Simulation summary

[DD-PBE0 on HSE06 geometries] baddeleyite-type HfO2, Nb(Hf)-O(i) pair, charge -2, spin 1/2, about C1 symmetry, nucleus: O with 3 Hf at 2.14 to 2.21 Å and 1 Nb at 2.32 Å, 2.32 Å from the atom with the most spin: isotropic part of the ¹⁷O hyperfine tensor = -0.92 MHz, ¹⁷O dipolar hyperfine coupling T (A∥ = a_iso + 2T) = -2.18 MHz, ¹⁷O quadrupole coupling constant = -0.78 MHz, net spin within the atom's Voronoi cell = 0.023 electrons
[PBEsol on HSE06 geometries] alpha-aluminium oxide (space group #167), bismuth dopant on an aluminum site, charge +1, spin 1/2, about C3 symmetry, nucleus: O with 4 Al at 1.83 to 2.00 Å, 4.2 Å from the atom with the most spin, mean of 3 alike: isotropic part of the ¹⁷O hyperfine tensor = -5.71 MHz, ¹⁷O dipolar hyperfine coupling T (A∥ = a_iso + 2T) = -2.41 MHz, net spin within the atom's Voronoi cell = 0.014 electrons
[r²SCAN on HSE06 geometries] monoclinic ZrO2 (space group P21/c), Au on Zr's site, charge 0, spin 1/2, about C1 symmetry, nucleus: O with 1 Au at 1.98 Å and 2 Zr at 2.11 to 2.16 Å, 2.78 Å from the atom with the most spin (remark: this charge is never the stable one; in a test radical the isotropic part was over 25% off the all-electron value): isotropic part of the ¹⁷O hyperfine tensor = -6.14 MHz, ¹⁷O dipolar hyperfine coupling T (A∥ = a_iso + 2T) = -3.68 MHz